DFT results

formula & symmetry & theory & λ⟨ω²⟩ (r2SCAN, with any SOC correction) [meV²] & ω_log (r2SCAN, with any SOC correction) [meV] & clean-limit depairing current density [MA/cm²] \\
\hline
Ga₃Ni₂ & P3̄m1, no. 164 & r2SCAN meta-GGA & 80 & 18.7 & 0.00 \\